Computed values

* hydroxylated α-cristobalite SiO₂(101) (single silanols, 4.9 OH/nm²), band of the O-H stretch of hydrogen-bonded OH bonded to Si (the higher in wavenumber of 2 such; one mode per cell) at the reacting site after the step O-H* + SiMe3(OEt) → O-SiMe2(OEt)* + CH4, 1.6 nm² supercell: rev-vdW-DF2 (remark: such values missed their lab check in r2SCAN+rVV10; the product may have lower forms) harmonic wavenumber 3434 cm-1